Computed values

monoclinic Mn2Ag2AlS6 (space group C2/m) by GGA-PBEsol -> density of states within about 0.4 eV of the Fermi level 0.377 states/eV per atom, spin polarisation near the Fermi level -86.86 %, shear modulus (Hill average) 15.47 GPa, Young's modulus (Hill average) 42.84 GPa, largest spin moment on one atom 2.382 μB, Poisson's ratio (Hill average) 0.385